Simulation summary

## Sr4Ti3O10:Zr (Ruddlesden-Popper structure, 2 Zr in place of Ti per 2 f.u.), most stable ordering found, relaxed to zero stress, space group P21/c, a ≤ b in the undistorted Ruddlesden-Popper cell, single domain at 0 K, clamped lattice
PBEsol results
remark: the same calculation in r2SCAN+rVV10 missed its lab check; the Ruddlesden-Popper cell can't hold tilts that may lower it; functionals disagree over twofold along one direction
lowest principal static dielectric constant: 28.2
middle eigenvalue of ε_static: 71.6
static dielectric constant ε_s (largest principal component): 87.4

## perovskite BaTiO3:Mg,W (1 Mg_Ti + 1 W_Ti per 8 f.u.), T = 0 K, single domain, strain fixed at the zero-stress geometry, most favorable configuration found, SG Cm, pseudocubic a ≤ b ≤ c
r²SCAN+rVV10 with PBEsol's Born charges and ε∞ results
remark: this method missed its lab check; the cell is polar, so this may be a frozen ferroelectric's response
lowest principal static dielectric constant: 31.8
middle eigenvalue of ε_static: 77.4
static dielectric constant ε_s (largest principal component): 98.1

## Sr5Ti4O13:Ca (Ruddlesden-Popper structure, 2 Ca in place of Sr per 2 f.u.), lowest arrangement found, stress-free, space group Cc, the ideal Ruddlesden-Popper cell's axes a ≤ b, single domain at 0 K and fixed strain
r²SCAN+rVV10 with PBEsol's Born charges and ε∞ results
remark: this method missed its lab check; functionals disagree over twofold along one direction; the cell is polar, so this may be a frozen ferroelectric's response
lowest principal static dielectric constant: 48.9
middle eigenvalue of ε_static: 249
static dielectric constant ε_s (largest principal component): 280

## TiO2 in the rutile structure with Sb on 1 of the Ti sites and N on 1 of the O sites in 16 formula units, lowest-energy arrangement found, fully relaxed cell, space group Fmm2, ideal rutile cell axes a ≤ b, monodomain at 0 K, strain held fixed
r²SCAN+rVV10 with PBEsol's Born charges and ε∞ results
remark: this method missed its lab check; a very soft mode makes the permittivity uncertain along one axis; functionals disagree on whether it's polar; the cell is polar, so this may be a frozen ferroelectric's response; undoped rutile TiO2 comes out much too soft
lowest principal static dielectric constant: 195
middle eigenvalue of ε_static: 216
static dielectric constant ε_s (largest principal component): 980

## CaTiO3 (perovskite, 8 f.u.) with Zn-for-Ti substitution (×1) and O vacancy (×1), lowest-energy config. found, stress = 0, SG P1, pseudocubic a ≤ b ≤ c, single domain, 0 K, const. strain
LDA results
remark: the same calculation in r2SCAN+rVV10 missed its lab check; the cell is polar, so this may be a frozen ferroelectric's response; r2SCAN+rVV10 overestimates undoped CaTiO3's permittivity
lowest principal static dielectric constant: 76.6
middle eigenvalue of ε_static: 112
static dielectric constant ε_s (largest principal component): 119

## Ca/Hf co-doped BaTiO3 perovskite (2 Ca replacing Ba and 2 Hf replacing Ti per 8 f.u.), one quasirandom supercell, unstressed, monoclinic Cm, pseudocubic a ≤ b ≤ c, single domain at T = 0 K under constant strain
r²SCAN+rVV10 with PBEsol's Born charges and ε∞ results
remark: this method missed its lab check; functionals disagree over twofold along one direction; the cell is polar, so this may be a frozen ferroelectric's response
lowest principal static dielectric constant: 23.6
middle eigenvalue of ε_static: 59.8
static dielectric constant ε_s (largest principal component): 62.7

## Mg-substituted rocksalt SrO (2 Mg_Sr per 16-f.u. cell), one quasirandom supercell, unstressed, monoclinic Cm, pseudocubic a ≤ b ≤ c, single domain at T = 0 K under constant strain
PBEsol results
remark: the same calculation in r2SCAN+rVV10 missed its lab check; a very soft mode makes the permittivity uncertain along one axis; the cell is polar, so this may be a frozen ferroelectric's response
lowest principal static dielectric constant: 18.9
middle eigenvalue of ε_static: 20.1
static dielectric constant ε_s (largest principal component): 67.1